rock-salt scandium antimonide (Fm-3m), conduction electrons by HSE06+SOC -> Seebeck coefficient at 600 K (doping 1e+18 per cm³) -11 μV/K, Seebeck coefficient at 600 K (doping 1e+19 per cm³) -11 μV/K, Seebeck coefficient at 600 K (doping 1e+20 per cm³) -11 μV/K, Seebeck coefficient at 600 K (doping 1e+21 per cm³) -14 μV/K